Within PET-OMAD-S (machine-learned potential), C (Fd-3m) is found to have a ΔE (vs. C2/m phase) of -223.9 meV per atom.

Within RPA@r2SCAN, CoGe (P6_3/mmc) (B4-type starting model) is found to have a ΔE (vs. C2/m phase) of 526.6 meV per atom.

CdI2-type SiS2 (P-3m1) was studied in r2SCAN+rVV10 (remark: doubtful: it includes the strain energy of another functional's geometry), where its ΔE (vs. C2/m phase) equals -132.3 meV per atom.